First-principles data

At the PBEsol ΔSCF on r2SCAN+rVV10 geometries level, an O atom (bonded to C and Si) of intact adsorbed Si(OEt)4 on distorted, bare (100) slab of cubic TaN (surface coverage 0.65 nm⁻²) (remark: not checked against measurements; the thin slab distorts; the surface is metastable, as it has a lower form; the slab is probably too thin, so it may be 0.4 eV off; the hole is probably overscreened in this small cell) shows a core-level O 1s binding-energy shift (relative to O bonded to C and Si in gaseous Si(OEt)4, after adding the adsorbate-free surface's work function) of -0.77 eV. According to HSE06 ΔSCF on r2SCAN geometries, an O atom (of a hydroxyl; neighbours Ga at 1.96 Å (which has 5 O), In at 2.26 Å (6 O), In at 2.26 Å (6 O); H at 1.004 Å; 1.0 Å from the defect) at interstitial H (charge +1; as a hydroxyl; nearest metals Ga at 2.5 Å, Ga at 2.5 Å, Zn at 2.6 Å, In at 2.7 Å and In at 2.7 Å) in non-crystalline In–Ga–Zn oxide with [In]:[Ga]:[Zn] = 2:1:2 (remark: a learned potential made the glass; includes a lasting rearrangement of the glass; without the cell's charged background, about 0.2 eV higher per unit of positive charge) has a core-electron binding energy shift ΔCEBE of O 1s from the O mean in the defect-free film of 1.69 eV. According to r2SCAN ΔSCF on HSE06 geometries, an O atom (bonded to 1 C at 1.44 Å and 1 Al at 1.75 Å with an angle of 138°; 2.4 Å from the defect's centre; 0.5 Å into the amorphous Al2O3 from the interface at the C face (000-1) of 4H-SiC) at an O vacancy (charge -1; spin moment 1 μB; 1.8 Å into the amorphous Al2O3 from the interface at the C face (000-1) of 4H-SiC) in a stack of heterostructure of Al2O3 on 4H-SiC with (0001) substrate orientation (remark: atoms' shifts narrowly missed their lab check; one small model of the interface; the mean of any spin-split line) has an O 1s binding energy shift relative to the average inside the defect-free amorphous Al2O3 of -0.84 eV. At the PBEsol ΔSCF on r2SCAN+rVV10 geometries level, an O atom (in C6H15O3Ti; bonded to C and Ti) of the adsorbed product of the step O-Ti(OiPr)3* + H2O → O-Ti(OH)(OiPr)2* + iPrOH (earlier: Ti(OiPr)4 binds at O-H and loses OiPr as iPrOH) on hydroxylated anatase TiO2(001) slab with 4.7 terminally bound OH per nm² of surface (surface coverage 0.78 nm⁻²) (remark: not checked against measurements; the real surface's full reconstruction is left out; the product may have lower forms) shows an O 1s XPS binding-energy shift w.r.t. O bonded to C and Ti in gas-phase Ti[OCH(CH3)2]4 of 0.26 eV. According to HSE06 ΔSCF on r2SCAN+rVV10 geometries, an O atom (in C4H10AlO; bonded to C and Al) of the adsorbed product of the step Si-H* + AlMe2(OiPr) → Si-AlMe(OiPr)* + CH4 on dimerized (100) surface of Si0.5Ge0.5 with (2×1) periodicity and one hydrogen atom adsorbed on each dimer atom (surface coverage 0.82 nm⁻²) (remark: not checked against measurements; one random arrangement of the alloy; the product may have lower forms) has a ΔBE(O 1s) vs. O bonded to C and Al in AlMe2(OiPr)(g) of -1.07 eV. According to r2SCAN ΔSCF on r2SCAN+rVV10 geometries, an O atom (in C2CoNO3; bonded to N) of the adsorbed product of the step Co(CO)3(NO) → Co(CO)2(NO)* + CO on hydroxylated monoclinic HfO2(-111), with 2.3 terminal OH and 2.3 bridging OH per nm² (coverage 0.76 per nm²) (remark: not checked against measurements; the product may have lower forms; less sure, as electrons probably drifted into a level that the hole pulls down) has an O 1s binding energy shift relative to O bonded to N in gas-phase Co(CO)3(NO) of -1.95 eV and a final-state contribution to the O 1s core-level shift relative to O bonded to N in gas-phase Co(CO)3(NO) of -1.23 eV. According to LAK ΔSCF on r2SCAN geometries, an O atom (neighbours Ga at 1.87 Å (which has 4 O), Ga at 1.91 Å (4 O), In at 2.33 Å (6 O), In at 2.37 Å (7 O); 3.96 Å from the defect) at an O vacancy (charge 0; the missing O was bonded to 3 In and 1 Ga; nearest metals In at 2.0 Å, In at 2.1 Å, In at 2.1 Å, Ga at 2.3 Å and Ga at 4.0 Å) in amorphous indium gallium oxide with an atomic In:Ga ratio of 2:1 (remark: not checked against measurements; a learned potential made the glass; it may ionize in a larger cell) has a core-electron binding energy shift ΔCEBE of O 1s from the O mean in the defect-free film of 0.36 eV. According to HSE06 ΔSCF on r2SCAN geometries, an O atom (neighbours Zn at 1.91 Å (which has 4 O), Zn at 1.96 Å (3 O), Zn at 2.00 Å (4 O), Zn at 2.14 Å (4 O); 2.91 Å from the defect) at an O vacancy (charge +2; the missing O was bonded to 3 Zn; nearest metals Zn at 1.8 Å, Zn at 1.9 Å, Ga at 3.0 Å, Ga at 3.1 Å and Ga at 3.2 Å) in amorphous gallium zinc oxide with an atomic Ga:Zn ratio of 1:2 (remark: not checked against measurements; a learned potential made the glass; includes a lasting rearrangement of the glass; without the cell's charged background, about 0.2 eV higher per unit of positive charge) has a core-electron binding energy shift ΔCEBE of O 1s from the O mean in the defect-free film of 0.08 eV. According to PBEsol ΔSCF on r2SCAN geometries, an In dopant on a Zn site paired with an Ag dopant on a Zn site in wurtzite ZnO (P6_3mc) (charge 0, atom: O with 2 Zn at 1.94 Å, 1 In at 2.03 Å and 1 Ag at 2.37 Å, 2.0 Å from the defect) (remark: such values missed their lab check) has an O 1s core-level shift (CLS) referenced to the ideal bulk crystal of -0.23 eV. At the LAK ΔSCF on r2SCAN geometries level, an O atom (bonded to 2 Zr at 2.14 to 2.18 Å and 2 Hf at 2.18 to 2.19 Å; 2.8 Å from the defect's centre; 4.3 Å into the orthorhombic Hf0.5Zr0.5O2 from the electrode's outer plane that the polarization points towards) at an O vacancy (1.5 Å outside the electrode's outer plane that the polarization points towards) in a stack of orthorhombic Hf0.5Zr0.5O2 between TiN(111) electrodes with 5.6 more O per nm² (remark: atoms' shifts narrowly missed their lab check; one small model of the interface; the oxide has a head-to-head domain wall; includes a wider rearrangement of the stack; atoms move off their sites; the shift's zero is unsure by a few tenths of an eV) shows an O 1s BE shift with respect to the mean pristine orthorhombic Hf0.5Zr0.5O2 line between 3 and 5.5 Å from the metal of -0.08 eV. According to PBEsol ΔSCF on HSE06 geometries, an O atom (bonded to 3 Al at 1.78 to 1.89 Å; 2.9 Å from the defect's centre; 5.3 Å into the amorphous Al2O3 from the other interface) at an O vacancy with added Cl (charge +1; 5.2 Å into the amorphous Al2O3 from the interface) in a stack of amorphous Al2O3 on amorphous InGaZnO4 (remark: atoms' shifts narrowly missed their lab check; one small model of the interface) has an O 1s binding energy shift relative to the average inside the defect-free amorphous Al2O3 of 0.72 eV, an initial-state contribution to the O 1s core-level shift relative to the mean line position inside defect-free amorphous Al2O3 of 0.77 eV and an O 1s CLS, screening part (ref. mean line inside defect-free a-Al2O3) of -0.05 eV. At the HSE06 ΔSCF on r2SCAN geometries level, interstitial H paired with an Al dopant on a La site in hexagonal La2O3 (charge -1, atom: O with 1 Al at 1.79 Å and 3 La at 2.54 to 2.65 Å, 1.8 Å from the defect) (remark: such values missed their lab check) shows an O 1s core-level shift relative to the same site in the perfect crystal of 0.38 eV and an O 1s core-level binding energy shift relative to the average over O sites in the perfect crystal of 0.51 eV.